First-principles data

Calculations on the recoil ejection of F from the surface of fluorinated monoclinic HfO2(001), with 7.6 bridging F per nm² (kick 50° from the outward normal at a random open azimuth to the F atom, which has 2 F-Hf bonds to the surface and is outermost, 1.06 nm² cell at 0 K, one trajectory after a recoil of 13.85 eV) with r2SCAN molecular dynamics yield a peak magnitude of the restoring force acting on the F recoil of 2.55 eV/Å, an upward displacement of the F atom at maximum force of 0.46 Å, an emission angle with respect to the normal at the moment the fluorine escapes the surface of 59 deg, an in-plane kinetic energy of F on leaving the surface of 4.63 eV, a kinetic energy of the substrate when F clears the surface of 0.60 eV and a largest substrate-atom displacement u_max at the instant the emitted F gets clear of 0.43 Å.